Crystal & Space group & System & Theory & γ$_{surf}$ [J/m²] \\
\hline
K$_3$TlSc$_2$S$_6$ & C2/m & (10$\bar{1}$) face & r2SCAN & 0.30 \\
Rh$_2$GaAs & Pmn2$_1$ & (100) face & r2SCAN & 1.43 \\